First-principles data

| Compound | System | Method | Calculated smallest direct gap [eV] | measured |
|---|---|---|---|---|
| tetragonal PtS | biaxial ε∥ = -4.5%, (001) plane | r2SCAN+rVV10 | 0.467 | unstrained PtS (P42/mmc): band gap = 0.64 eV (thermal gap) |